With HISS+SOC, we obtain for La2GaSi3 (Pmm2, no. 25) (keeping the Sr2GaSi3 lattice) a density of states within about 0.2 eV of the Fermi level of 0.492 states/eV per atom. With MS2, we obtain for AuIn (I41/amd, no. 141) a density of states within about 0.2 eV of the Fermi level of 0.404 states/eV per atom. With vdW-DF3-opt1, we obtain for LaYS2 (R3m, no. 160) a density of states within about 0.2 eV of the Fermi level of 0.296 states/eV per atom and a mean Fermi velocity of 3.971 10⁵ m/s. Calculations on HfCuCd (P4/nmm, no. 129) with optPBE-vdW yield a density of states within about 0.2 eV of the Fermi level of 0.874 states/eV per atom. With OFR2, we obtain for PdZn3 (P63/mmc, no. 194) a density of states within about 0.2 eV of the Fermi level of 0.286 states/eV per atom. Calculations on SrMgAu2Si2 (P-3m1, no. 164) with r2SCAN+rVV10 yield a density of states within about 0.2 eV of the Fermi level of 0.343 states/eV per atom. Calculations on Zr4P2Se3S (Pm) (-2.25% uniaxial strain along [100]) with LDA (remark: doubtful) yield a density of states within about 0.2 eV of the Fermi level of 0.363 states/eV per atom. Calculations on Sc2NiIn (P4/mmm, no. 123) with MS0 yield a density of states within about 0.2 eV of the Fermi level of 0.528 states/eV per atom and a mean Fermi velocity of 5.210 10⁵ m/s. Calculations on V2TaSi2 (P4/mbm, no. 127) with HSE06 (remark: doubtful: the average over energy may be far from the value at the Fermi level itself, and can even change the other way) yield a density of states within about 0.2 eV of the Fermi level of 0.482 states/eV per atom. Calculations on NbRh2Al3 (P4/mmm, no. 123) (ε_biax = -2% in the (001) plane) with OFR2 yield a density of states within about 0.2 eV of the Fermi level of 0.403 states/eV per atom, an energy relative to the unstrained cell of 10.91 meV/atom and a mean in-plane stress, positive in tension of -5.618 GPa. With MGGAC, we obtain for ordered HfZn0.5Cd0.5 (P4/mmm, no. 123) (remark: doubtful: the average over energy may be far from the value at the Fermi level itself, and can even change the other way) a density of states within about 0.2 eV of the Fermi level of 0.764 states/eV per atom. Calculations on AlB2-type vanadium diboride with PBEsol yield a density of states within about 0.2 eV of the Fermi level of 0.396 states/eV per atom and a mean Fermi velocity of 5.005 10⁵ m/s.